DFT results

## a-InGaO (In:Ga = 1:1), O atom (bonded to 1 In and 2 Ga; 1.70 Å from the defect) at interstitial H (charge -1; as a hydroxyl; nearest metals Ga at 2.5 Å, Ga at 2.5 Å, Ga at 2.5 Å, In at 2.5 Å and Ga at 3.1 Å)
r2SCAN meta-GGA results
remark: such values missed their lab check; a learned potential made the glass; metals trap two of the electrons, and in HSE06 such forms are almost never as stable as charge +1; includes a lasting rearrangement of the glass; the sign means little, as η is near 1
oxygen-17 quadrupolar coupling C_Q: 3.70 MHz
quadrupolar asymmetry: 1

## amorphous In-Ga-Zn-O (In:Ga:Zn = 2:2:1), O atom (bonded to 3 In and 1 Ga; 3.07 Å from the defect) at interstitial H (charge -1; as H on metal; nearest metals In at 1.8 Å, Ga at 1.9 Å, Zn at 3.3 Å, In at 3.4 Å and In at 3.4 Å)
HSE06 on r²SCAN geometries results
remark: such values missed their lab check; a learned potential made the glass; usually not the lowest form at this charge; includes a lasting rearrangement of the glass
oxygen-17 quadrupolar coupling C_Q: -2.51 MHz

## amorphous In-Ga-Zn oxide (In:Ga:Zn = 4:1:1), O atom (bonded to 3 In and 1 Ga; 2.73 Å from the defect) at interstitial H (charge -1; as H on metal; nearest metals Zn at 1.6 Å, In at 1.8 Å, In at 3.0 Å, Ga at 3.2 Å and In at 3.2 Å)
LAK on r²SCAN geometries results
remark: such values missed their lab check; a learned potential made the glass; usually not the lowest form at this charge
oxygen-17 quadrupolar coupling C_Q: 2.75 MHz

## amorphous In-Ga-Zn-O (In:Ga:Zn = 5:1:6), O atom (bonded to 1 In and 3 Zn; 3.32 Å from the defect) at an O vacancy (charge 0; the missing O was bonded to 1 In, 1 Ga and 1 Zn; nearest metals Ga at 1.5 Å, Zn at 1.7 Å, In at 2.4 Å, Zn at 3.2 Å and In at 3.7 Å)
HSE06 on r²SCAN geometries results
remark: such values missed their lab check; a learned potential made the glass
oxygen-17 quadrupolar coupling C_Q: 1.38 MHz

## amorphous InGaZnO4, O atom (bonded to 1 In, 1 Ga and 2 Zn; 3.00 Å from the defect) at interstitial H (charge +1; as a hydroxyl; nearest metals Ga at 2.4 Å, Zn at 2.5 Å, In at 2.7 Å, Ga at 2.8 Å and In at 3.1 Å)
HSE06 on r²SCAN geometries results
remark: such values missed their lab check; a learned potential made the glass; the sign means little, as η is near 1
oxygen-17 quadrupolar coupling C_Q: 1.42 MHz

## amorphous In-Ga-Zn-O (In:Ga:Zn = 1:3:2), O atom (bonded to 1 In, 2 Ga and 1 Zn; to 1 In, 1 Ga and 1 Zn without the defect; 3.85 Å from the defect) at an O vacancy (charge +2; the missing O was bonded to 1 In and 2 Ga; nearest metals Ga at 2.2 Å, In at 2.6 Å, Ga at 3.0 Å, Zn at 3.4 Å and In at 3.5 Å)
r2SCAN meta-GGA results
remark: such values missed their lab check; a learned potential made the glass; includes a lasting rearrangement of the glass; the sign means little, as η is near 1
oxygen-17 quadrupolar coupling C_Q: 2.21 MHz
quadrupolar asymmetry: 0.99

## a-InZnO (In:Zn = 1:1), O atom (bonded to 1 In and 2 Zn at 1.87 to 2.10 Å), defect-free, quenched sample 4
LAK on r²SCAN geometries results
remark: such values missed their lab check; a learned potential made the glass
oxygen-17 quadrupolar coupling C_Q: 3.86 MHz

## amorphous In-Zn oxide (In:Zn = 1:2), O atom (bonded to 1 In and 3 Zn; 3.63 Å from the defect) at an O vacancy (charge +2; the missing O was bonded to 2 In and 2 Zn; nearest metals In at 2.2 Å, Zn at 2.3 Å, Zn at 2.4 Å, In at 2.6 Å and Zn at 3.4 Å)
LAK on r²SCAN geometries results
remark: such values missed their lab check; a learned potential made the glass; includes a lasting rearrangement of the glass
oxygen-17 quadrupolar coupling C_Q: 2.74 MHz

## amorphous In-Ga-Zn-O (In:Ga:Zn = 5:1:3), O atom (bonded to 1 In and 3 Zn at 1.92 to 2.25 Å), defect-free, quenched sample 3
LAK on r²SCAN geometries results
remark: such values missed their lab check; a learned potential made the glass
oxygen-17 quadrupolar coupling C_Q: 2.71 MHz

## amorphous In-Ga-Zn-O (In:Ga:Zn = 2:1:2), O atom (bonded to 2 In, 1 Ga and 1 Zn; to 1 In, 1 Ga and 2 Zn without the defect; 2.23 Å from the defect) at an O vacancy holding one H (charge -1; as H on metal; the missing O was bonded to 1 In, 1 Ga and 2 Zn; nearest metals Ga at 1.5 Å, In at 1.9 Å, Zn at 2.2 Å, In at 3.0 Å and In at 3.6 Å)
HSE06 on r²SCAN geometries results
remark: such values missed their lab check; a learned potential made the glass; metals trap two of the electrons, and in HSE06 such forms are almost never as stable as charge +1
oxygen-17 quadrupolar coupling C_Q: 2.58 MHz

## amorphous In-Ga-Zn-O (In:Ga:Zn = 1:1:4), O atom (bonded to 1 Ga and 2 Zn; 2.72 Å from the defect) at interstitial H (charge -1; as H on metal; nearest metals Zn at 1.6 Å, Zn at 2.0 Å, Zn at 2.5 Å, Zn at 2.7 Å and Zn at 3.1 Å)
HSE06 on r²SCAN geometries results
remark: such values missed their lab check; a learned potential made the glass; usually not the lowest form at this charge; the sign means little, as η is near 1
oxygen-17 quadrupolar coupling C_Q: 3.62 MHz

## a-InGaO (In:Ga = 1:5), O atom (bonded to 1 In and 3 Ga at 1.93 to 2.11 Å), defect-free, quenched sample 2
r2SCAN meta-GGA results
remark: such values missed their lab check; a learned potential made the glass
oxygen-17 quadrupolar coupling C_Q: 1.59 MHz
quadrupolar asymmetry: 0.65

## a-InGaO (In:Ga = 2:1), O atom (bonded to 2 In and 1 Ga; 3.46 Å from the defect) at interstitial H (charge +1; as a hydroxyl; nearest metals Ga at 2.4 Å, In at 2.4 Å, Ga at 2.6 Å, Ga at 2.6 Å and In at 2.8 Å)
LAK on r²SCAN geometries results
remark: such values missed their lab check; a learned potential made the glass; includes a lasting rearrangement of the glass
oxygen-17 quadrupolar coupling C_Q: 4.87 MHz

## amorphous In-Ga-Zn-O (In:Ga:Zn = 2:1:1), O atom (bonded to 2 In and 1 Ga; 3.41 Å from the defect) at an O vacancy (charge +2; the missing O was bonded to 2 In, 1 Ga and 1 Zn; nearest metals In at 2.1 Å, Zn at 2.4 Å, Ga at 2.4 Å, In at 2.7 Å and In at 3.5 Å)
HSE06 on r²SCAN geometries results
remark: such values missed their lab check; a learned potential made the glass; the structure isn't a minimum in HSE06
oxygen-17 quadrupolar coupling C_Q: 5.47 MHz

## amorphous In-Ga-Zn-O (In:Ga:Zn = 10:1:1), O atom (bonded to 3 In and 1 Zn at 2.12 to 2.28 Å), defect-free, quenched sample 3
HSE06 on r²SCAN geometries results
remark: such values missed their lab check; a learned potential made the glass
oxygen-17 quadrupolar coupling C_Q: -2.13 MHz

## a-InZnO (In:Zn = 1:3), O atom (bonded to 1 In and 3 Zn; 3.73 Å from the defect) at interstitial H (charge -1; as H on metal; nearest metals Zn at 1.6 Å, Zn at 1.9 Å, In at 2.9 Å, Zn at 3.0 Å and Zn at 3.0 Å)
LAK on r²SCAN geometries results
remark: such values missed their lab check; a learned potential made the glass; usually not the lowest form at this charge
oxygen-17 quadrupolar coupling C_Q: 1.87 MHz